Calculated properties

HSE06 on r2SCAN geometries predicts that an O atom (bonded to 3 In and 1 Zn; 2.74 Å from the defect) at an O vacancy holding one H (charge -1; as H on metal; the missing O was bonded to 3 In; nearest metals In at 1.8 Å, In at 2.1 Å, In at 2.7 Å, In at 3.5 Å and In at 3.6 Å) in amorphous InZnO_x (In/Zn = 2/1) (remark: such values missed their lab check; a learned potential made the glass; it may ionize in a larger cell; metals trap two of the electrons, and in HSE06 such forms are almost never as stable as charge +1) has a ¹⁷O quadrupolar coupling constant C_Q of 3.41 MHz.

RPBE on rescaled r2SCAN geometries gives S at a vacancy trap on the Si sublattice of Ti5Si3 (P6_3/mcm) (S next to 9 Ti and 2 Si) (remark: not checked against measurements) a binding energy of interstitial sulfur to the vacancy excluding ZPE (positive for attraction) of 1.52 eV and a vacancy trap binding energy for the sulfur interstitial (attraction positive, r2SCAN ZPVE included) of 1.53 eV.

PBEsol on HSE06 geometries predicts that a W dopant on a Hf site adjacent to a Ba dopant on a Hf site in monoclinic HfO2 (P2_1/c) (charge -2, spin 1, about C1 symmetry, nucleus: Hf with 7 O at 2.04 to 2.24 Å, 3.35 Å from the atom with the most spin) has a site spin magnetisation (Voronoi-cell integration) of 0.011 electrons.

r2SCAN+rVV10 gives the perovskite phase of KNbO3 ((110) film at -2% biaxial strain, space group Amm2, pseudocubic axes a ≤ b) (remark: this method missed its lab check; the cell is polar, so this may be a frozen ferroelectric's response; r2SCAN+rVV10 missed a lab check of how strain shifts anatase's soft mode) an a-axis soft-mode frequency of 239 cm⁻¹, a frequency of the b-polarised soft phonon of 239 cm⁻¹, a soft-mode wavenumber along c of 108 cm⁻¹, a relative contribution of the soft mode to the lattice dielectric constant along a of 0.39, a soft-mode fraction of the ionic dielectric constant along b of 0.39 and a proportion of the ionic dielectric response along c arising from the soft phonon of 0.95.

r2SCAN ΔSCF on r2SCAN+rVV10 geometries predicts that an N atom (in C8H26N4Zr; bonded to 2 C and Zr; one of 2 alike) of reacted Zr(NMe2)4 (turned into C8H26N4Zr (with H2 from the slab, on O)) on anatase TiO2(001) hydroxylated to 4.7 terminal OH groups/nm² (coverage 0.78 per nm²) (remark: not checked against measurements; the real surface's full reconstruction is left out; other products may be lower) has a N 1s BE shift vs. N bonded to 2 C and Zr in TDMAZ vapor of 0.29 eV, an initial-state contribution to the N 1s core-level shift relative to N bonded to 2 C and Zr in gas-phase Zr(NMe2)4 of 1.31 eV and a final-state (screening) part of the N 1s shift relative to N bonded to 2 C and Zr in gaseous Zr(NMe2)4 of -1.02 eV.

r2SCAN predicts that F-43m SiGe containing 7.3×10²⁰ cm⁻³ of Mg_Si defects (3.12% of Si sites) (ordered alloy, periodic array of neutral dopants, at the undoped r2SCAN lattice, no spin-orbit coupling) (remark: not checked against measurements) has a distance of the Fermi level below the top of the valence band when as many holes are added to the undoped host's rigid bands of 0.451 eV and a N(E_F) of the undoped host with rigid bands at the same hole concentration of 5.5e+21 per eV per cm³.

r2SCAN with HSE06 band edges + a hydrogenic model with r2SCAN's band mass predicts that a Cu interstitial in InAl3P4 (P-43m) (an ordered alloy, in the growth that favours it most, with chemical potentials relative to the elements of 0 eV for Cu) (remark: a lower state may be missing; not checked against measurements) has a defect formation energy of the 0 charge state for E_F at the valence band edge of 2.14 eV.

PBE0-D3(BJ)/SMD//B3LYP-D4 gives Ge–Si oxidation by H2O2(aq) in SiGe modeled as the Ge(SiH3)2(OH)-SiH3 cluster (3 further explicit waters, etchant at 1 mol/L, multistep oxidation) (remark: this method missed its lab check; no saddle was found, so a constrained structure stands in for it) a ΔG‡ for Ge-Si bond cleavage via TS3 measured from the separated reactants at 25 °C of 66.9 kJ/mol.

ωB97M-V/C-PCM//B3LYP-D4 predicts that water attack on cluster-modeled SiO2 (Si(OSiH3)F2-OSiH3) with Si-O bond rupture in aqueous solution (6 further explicit waters, in pure water, associative path) (remark: this method missed its lab check; in ωB97M-V/SMD it lies below a neighboring minimum, so is no barrier from that side) has a TS2 free energy vs. free reactants (2 H transfers, 25 °C) of 36.5 kJ/mol.

r2SCAN predicts that a Ga atom (bonded to 4 O; 2.77 Å from the defect) at interstitial H (charge -1; as a hydroxyl; nearest metals In at 2.6 Å, Ga at 2.7 Å, In at 2.8 Å, Ga at 2.8 Å and In at 2.8 Å) in non-crystalline In–Ga–Zn oxide with [In]:[Ga]:[Zn] = 2:2:1 (remark: not checked against measurements; a learned potential made the glass; metals trap two of the electrons, and in HSE06 such forms are almost never as stable as charge +1; includes a lasting rearrangement of the glass; without the cell's charged background, about 0.2 eV higher per unit of positive charge; with the core hole its sign may differ) has an initial-state Ga 1s core-level shift (CLS) from the mean Ga binding energy in the defect-free film of 0.10 eV and a defect-induced initial-state shift in the Ga 1s binding energy of the same atom of 0.02 eV.

DD-PBE0 on HSE06 geometries gives interstitial Pt in zinc-blende GaAs (F-43m) (charge +1, spin 1/2, about C1 symmetry, nucleus: As with 4 Ga at 2.41 to 2.47 Å, 3.93 Å from the atom with the most spin) (remark: the isotropic part lacks core polarization) an isotropic part of the ⁷⁵As hyperfine interaction of 14.4 MHz and an axial hyperfine interaction parameter b for ⁷⁵As (where A∥ = a + 2b) of 11.7 MHz.

r2SCAN+rVV10 predicts that one H2 molecule in amorphous GeO2 (at one cell's bottleneck, in a ring of 11 Ge and 11 O atoms, centred 2.15 Å from the nearest atom of the undisturbed glass, closest contact H to O 2.08 Å) (remark: a learned potential made the glass) has a length of the activated jump of 4.7 Å, a greatest start-to-end displacement of an atom of the glass matrix in the activated hop of 0.5 Å, a saddle-point energy of that single hop relative to its higher-energy endpoint (lower-precision settings) of 0.39 eV and a barrier height of that single hop above the lower of its two minima, at coarser numerical settings of 0.52 eV.

rev-vdW-DF2 predicts that the reaction Rh(hfac)(CO)2* → Rh(CO)2* + hfac* on Rh(211) precovered with 5.6 Al per nm² (1.78 nm² cell, hfac: hexafluoroacetylacetonate) (remark: this method missed its lab check on clean surfaces' barriers; it binds differently on the clean surface; DFT didn't follow the whole path; the clean surface's value is doubtful) has a change in apparent activation energy relative to the clean surface, both measured from the gas phase of -0.10 eV.

HSE06 gives interstitial As in Zn4SeS3 (P-43m) (an ordered alloy) an As–S nearest-neighbour bond length for charge +1 of 2.28 Å, an As–S nearest-neighbour bond length for charge 0 of 2.15 Å and an As–S nearest-neighbour bond length for charge -1 of 2.23 Å.

PBEsol on rescaled r2SCAN geometries predicts that He at a vacancy trap on the Ru sublattice of RuO2 (P4_2/mnm) (He next to 6 O, including the vacancy's formation, He taken from He gas, removed Ru referred to the pure element) (remark: not checked against measurements; run without spin, though r2SCAN would give the crystal moments) has a solution energy without ZPE correction of 3.67 eV and a heat of solution with the ZPE correction calculated in r2SCAN of 3.75 eV.

ωB97M-V//PBE0-D3(BJ) predicts that the gas-phase reaction In(NMe2)3 → InH(NMe2)2 + MeN=CH2 (remark: not checked against measurements) has a reaction free energy at 500 K and 1 bar of -14 kJ/mol.

r2SCAN+rVV10 gives the band of the symmetric C-H stretch of CH3 bonded to C (one mode per cell) at the reacting site after the step Pt(MeCp)Me3 → Pt(MeCp)Me2* + Me* on bare (110)-oriented Mo (1.1 nm² cell) (remark: other bonds also changed, which the equation doesn't show; the product may have lower forms) a mean bond length ⟨r⟩ of the stretching bonds of 1.099 Å and a longitudinal Cartesian force constant between the bonded atoms of 28.3 eV/Å².

PBEsol predicts that an isolated Cl adatom on a 1T-HfS2 monolayer (remark: not checked against measurements) has an adsorption energy referenced to the isolated gas-phase atom (negative if bound) of -1.198 eV.

LAK on r2SCAN geometries predicts that an O atom (bonded to 3 Ga; 2.90 Å from the defect) at an O vacancy holding one H (charge -1; as H on metal; the missing O was bonded to 2 In and 2 Ga; nearest metals Ga at 1.6 Å, In at 2.1 Å, Ga at 2.2 Å, In at 2.8 Å and Zn at 3.4 Å) in amorphous In-Ga-Zn oxide (In:Ga:Zn = 3:2:1) (remark: such values missed their lab check; a learned potential made the glass; it may ionize in a larger cell; metals trap two of the electrons, and in HSE06 such forms are almost never as stable as charge +1) has a ¹⁷O quadrupolar coupling constant C_Q of 5.70 MHz.

r2SCAN+rVV10 predicts that the etch step CCl4(g) → CCl3 (near the surface, with no covalent bond to it) + Cl (on 1 Si), with the surface's N-Si and N-Si parted (CCl4 breaking its C-Cl bond) on bare (10-10) surface of β-Si3N4 (1.32 nm² cell) (remark: not checked against measurements; a lower product lies off this path) has a reaction energy ΔE_r (product relative to isolated reactants) of -2.38 eV.

PBEsol on r2SCAN+rVV10 geometries predicts that a substrate-free ZrO2 film with a thickness of 6 cation layers, cut parallel to the (100) plane of the polar Pca21 crystal (polar axis c, 1×2 cell, bare, doped with 2 Ga for Zr and 1 O vacancy per 51 Å² cell, dopants in the second cation layer) (remark: the same calculation in r2SCAN+rVV10 missed its lab check; includes the doped film's leaving its phase; the doped film is only metastable with the dopants in the middle) has a segregation energy of Ga from the film's middle, negative if favorable of -0.667 eV per Ga.

rev-vdW-DF2 gives an ordered monolayer of the phosphonic acid C2H7O3P (R-PO(OH)2 → RPO3H* + ½ H2, R = ethyl) on Ni(111) (clean surface) (3.21 molecules per nm², 1 per cell) (remark: this kind of calculation missed its lab check) a monolayer thickness (top atom of the uncoated surface to top atom of the molecules, excluding H) of 4.4 Å.

r2SCAN + one-dimensional multiphonon theory with HSE06 coupling gives Ca on Ga's site next to a vacancy of O in β-Ga2O3 (C2/m) (on the O site with 3 Ga neighbours at a mean 1.91 Å and the Ga site with 6 O neighbours at a mean 2.00 Å, net spin 0 μB at charge +1 and 1 μB at charge 0) (remark: one charge is never the lowest (negative U); one vibration describes it poorly; the host also self-traps holes; other routes probably dominate; such values missed their lab check badly, and real capture can be far faster) a direct nonradiative multiphonon hole capture cross section at room temperature, initial charge state 0 of 1.4e-18 cm².

HSE06 on r2SCAN geometries gives an O atom (bonded to 3 Ga; 3.98 Å from the defect) at interstitial H (charge -1; as H on metal; nearest metals Zn at 1.6 Å, Zn at 1.7 Å, Zn at 2.8 Å, Ga at 3.0 Å and Zn at 3.1 Å) in amorphous GaZnO_x (Ga/Zn = 2/1) (remark: such values missed their lab check; a learned potential made the glass; usually not the lowest form at this charge) a ¹⁷O quadrupolar coupling constant C_Q of 4.89 MHz.

r2SCAN predicts that a Mg dopant on a Zr site adjacent to a Cl dopant on an O site in m-ZrO2 (charge -1, on the O site with 3 Zr at 2.05 to 2.16 Å) has a Bader charge of one Zr atom 4.2 Å from the defect center of 2.65 e.

DD-PBE0 + transition-state theory with r2SCAN prefactors gives O vacancy in amorphous In–Ga–Zn–O with a cation ratio In:Ga:Zn of 1:2:1 (171-atom sample no. 3) (remark: a learned potential made the glass; not checked against measurements; corrected for the glass's own relaxation) a log₁₀(D / cm² s⁻¹) at 100 °C for E_F = E_CBM, including trapping at q = 0 of -33.2.

r2SCAN ΔSCF on r2SCAN+rVV10 geometries gives a C atom (bonded to 2 H and C, and to Al of the surface; one of 2 alike) of intact adsorbed C2H4 on adsorbate-free Al (111) facet (coverage 0.91 per nm²) (remark: its lab check passed, but had no case like this) a C 1s binding energy (referenced to the Fermi level, calibrated to one measured line) of 283.01 eV.

rev-vdW-DF2 predicts that a bilayer of GaSe-type GaInS2 (S-Ga-In-S from the bottom) on SnSe2 in AbC AbbA stacking (sites lettered from the bottom, anions in capitals, strained to a common lattice) (remark: not checked against measurements; sensitive to the choice of valence shells) has a d_int (distance between the layers' facing atomic planes) of 3.019 Å.

r2SCAN gives InGaZnO4 (R3m) with Te on 11.1% of the Ga sites (1.4×10²¹ cm⁻³) (crystal with Ga and Zn in separate layers, periodic array of neutral dopants, at the undoped r2SCAN lattice, site symmetry m, no spin-orbit coupling) (remark: not checked against measurements) a calculated energy gap of the pure host crystal of 1.749 eV.

HSE06 gives a Mn dopant on a Zn site in ZnTe (F-43m) (in its lowest form at each charge) (remark: not checked against measurements) a relaxation volume ΔV_rel of the 0 charge state of 6.9 Å^3, a biaxial strain coefficient of the formation energy, (001) plane, tensile strain positive, charge state q = 0 of -19 meV/% and a strain derivative of the defect formation energy under uniaxial tension along [110], charge state 0 of -9 meV/%.

HSE06 gives a Na dopant on a Zn site adjacent to a Cu dopant on a Zn site in wurtzite ZnO (P6_3mc) (in its lowest form at each charge) (remark: not checked against measurements) a relaxation volume ΔV_rel of the 0 charge state of 4.5 Å^3, a biaxial strain coefficient of the formation energy, (001) plane, tensile strain positive, charge state q = 0 of -51 meV/%, a strain derivative of the defect formation energy for uniaxial stress along [100] (tensile strain positive), charge state 0, minimum over defect orientations of -22 meV/% and a highest slope of formation energy vs. tensile strain among defect orientations, uniaxial stress along [100], charge 0 of 0 meV/%.

HSE06 predicts that extra O atom at an interstitial site near the amorphous Al2O3/amorphous InGaZnO4 interface (0.5 Å into the amorphous InGaZnO4 from interface 2, bonded to 1 O + 1 Zn at charge +2, bonded to 1 Al + 2 In + 1 Zn at charge -2) (remark: one site in one model; a metastable level; the glass itself may hold the carrier; not converged with the cell's size; its depth differs with its charge; this method missed its lab check) has an ε(0/-1) − E_VBM, a-InGaZnO4 of 1.94 eV, a (0/-1) charge transition level below the CBM of amorphous InGaZnO4 of 0.69 eV, an ε(0/-1) − E_VBM, a-Al2O3 of 1.81 eV and a (0/-1) charge transition level below the CBM of amorphous Al2O3 of 3.63 eV.